Calculated properties

r2SCAN+rVV10 run on MnThO (space group P4/nmm) finished: net spin moment = 0.00 μB/atom